DFT results

compound & space group & functional & calculated smallest direct gap [eV] \\
\hline
Cd3 O5 Si1 & #129 & HSE06@PBE & 2.342 \\